Calculated properties

magnesium oxide (MgO), Na–Na defect pair (Na<sub>Mg</sub>–Na<sub>Mg</sub>), charge -1, spin 1/2, about C2v symmetry, nucleus: O with 6 Mg at 2.11 to 2.19 Å, 2.64 Å from the atom with the most spin
functional: DD-PBE0 on HSE06 geometries
remark: HSE06, which gave the structure, may spread the hole too far
isotropic ¹⁷O hyperfine coupling a: -25.4 MHz
axial ¹⁷O hyperfine coupling b (A∥ = a + 2b): -28.7 MHz
quadrupole coupling eQVzz/h of ¹⁷O: -3.35 MHz
net spin on the atom (in its Voronoi cell): 0.170 electrons

an extra K atom in amorphous Ta3N5, charge +1, Fermi level at mid-gap, mean over cells' lowest sites
functional: DFT-r2SCAN
remark: not checked against measurements; a learned potential made the glass; the glass settled further in some cells
solution energy (against bulk K): -2.14 eV
solution energy (against a free K atom): -2.99 eV

amorphous SiO2 with 1.4 free OH per nm², ligand transfer O* + CH3COCl → O-CO(CH3)* + Cl*, which hands Cl to a top Si atom (originally bonded to 4 O), 1.45 nm² cell
functional: RPBE//r²SCAN+rVV10
remark: not checked against measurements; one patch of a glass that a learned potential made; the site is in a strained three-membered ring; the surface is metastable, as it has a lower form
adsorption energy before reaction (negative if bound): -0.12 eV
reaction energy (from the separated reactants to the product): -0.39 eV
reaction energy (from the separated reactants to the product, at the best site found): -0.48 eV

amorphous ternary oxide containing indium and gallium in a mole ratio of 1 to 1, Ga atom (neighbours O at 1.85, 1.85 and 1.92 Å; H at 1.54 Å; nearest metal In at 3.04 Å; 1.54 Å from the defect) at interstitial H (charge -1; as H on metal; nearest metals Ga at 1.5 Å, Ga at 2.6 Å, Ga at 2.9 Å, In at 2.9 Å and Ga at 3.0 Å)
functional: DFT-r2SCAN
remark: not checked against measurements; a learned potential made the glass; usually not the lowest form at this charge; includes a lasting rearrangement of the glass; without the cell's charged background, about 0.2 eV higher per unit of positive charge; with the core hole its sign may differ
initial-state Ga 1s binding-energy shift (relative to its element's mean in the defect-free film): -0.35 eV
initial-state Ga 1s binding-energy shift (relative to the same atom without the defect): -0.35 eV

gaseous RhH(OAc)2, name: bis(acetato)hydridorhodium
functional: binary-encounter-Bethe (BEB) theory on G0W0 levels//ωB97X-D3(BJ)
remark: not checked against measurements
peak total electron-impact ionization cross section: 22.4 Å²
electron energy at the peak of the ionization cross section: 86 eV

amorphous ternary oxide containing gallium and zinc in a mole ratio of 1 to 2, Zn atom (bonded to 4 O at 1.91 to 2.07 Å), defect-free, melt-quenched sample 4
functional: HSE06 on r²SCAN geometries
remark: such values missed their lab check; a learned potential made the glass
quadrupole coupling C_Q of ⁶⁷Zn: 32.1 MHz

fluorinated β-Ga<sub>2</sub>O<sub>3</sub> (010) surface with an F coverage of 11.6 nm⁻², reaction Ga(CF3COO)* + F* + CF3COOH(g) → Ga(CF3COO)2* + HF(g) at a top Ga atom (originally bonded to 3 F and 2 O), lateral cell area of 1.37 nm²
functional: HSE06-D3(BJ)//r²SCAN+rVV10
remark: not checked against measurements; the surface is metastable, as it has a lower form
reaction energy of the ligand's uptake: -0.38 eV

wurtzite ZnO(0001) capacitor with N-terminated WN(0001) electrodes under short-circuit boundary conditions, film thickness 8 cation planes, NiAs-structured WN strained in-plane to match the film, atomically sharp interfaces, single-domain state
functional: r²SCAN+rVV10
remark: not checked against measurements
lower principal strain of the electrode to fit the film (positive if tensile): -1.1 %
higher principal strain of the electrode to fit the film (positive if tensile): -1.1 %

LiF(100), reaction Li* + F* + Hdmae(g) → Li(dmae)* + HF(g) (dmae = 2-dimethylaminoethoxide) at a top Li atom (originally bonded to 5 F), 1.18 nm² cell
functional: RPBE//r²SCAN+rVV10
remark: not checked against measurements
reaction energy of the ligand's uptake: 1.43 eV

dissociation step *CH<sub>2</sub>CH(CH)O → *CH<sub>2</sub>CHO + *CH on the (111) facet of Pt
functional: r²SCAN+rVV10//rev-vdW-DF2
remark: not checked against measurements
reaction energy (each species adsorbed separately): -1.31 eV

Pb_1 on clean GaN(10-10)
functional: rev-vdW-DF2
remark: the same calculation in r2SCAN+rVV10 missed its lab check on metal adatoms
adsorption energy from the free atom (negative if bound): -2.697 eV

interstitial oxygen in amorphous gallium zinc oxide (Ga:Zn = 1:5)
functional: DFT-r2SCAN
remark: a learned potential made the glass; not checked against measurements; it may sooner change its charge at some sites; a lower hop is often missed
standard deviation over sites of the lowest single-hop barrier (charge -2, the spare oxide ion moves on): 0.25 eV